Calculated properties

a free-standing (111) film of 5 cation layers cut from polar orthorhombic (Pca21) HfO2, polar axis c, at -1.5% biaxial strain, bare | one-shot HSE06 on r²SCAN+rVV10 orbitals and geometries (remark: not checked against measurements; the k-mesh can miss a band edge) | electron affinity E_vac − EC (bulk EC, surface with positive bound polarization charge) 0.77 eV | electron affinity from the bulk CBM at the negative polar surface 3.22 eV